DFT results

According to HSE06 hybrid DFT, an O vacancy near the interface of amorphous Al2O3 on amorphous InGa3Zn2O8 (4.9 Å into the amorphous InGa3Zn2O8 from interface 1, at a site bonded to 1 Ga + 1 In + 1 Zn) (remark: one site in one model; a metastable level; the glass itself may hold the carrier; a lower structure may be missing; this method missed its lab check) has a trap energy E_T − E_V for the +2/+1 transition, with respect to the a-InGa₃Zn₂O₈ valence band of 2.71 eV, an E_CBM(a-InGa₃Zn₂O₈) − ε(+2/+1) of 0.15 eV, a trap energy E_T − E_V for the +2/+1 transition, with respect to the a-Al₂O₃ valence band of 2.48 eV and an E_CBM(a-Al₂O₃) − ε(+2/+1) of 2.96 eV.